Simulation summary

Calculations on CsLiUS3 (Cmcm) with r2SCAN+rVV10 yield a mean Bader charge (Cs) of 0.82 e, a mean Bader charge (Li) of 0.87 e, a mean Bader charge (U) of 2.12 e and a mean Bader charge (S) of -1.27 e.
With r2SCAN meta-GGA, we obtain for YRuIr (Imma) a shear modulus of 58.1 GPa, a Young's modulus of 159 GPa, a Poisson ratio of 0.36, a density of 11.9 g/cm³, a hydrostatic bulk modulus of 194 GPa and a universal anisotropy index of 0.48.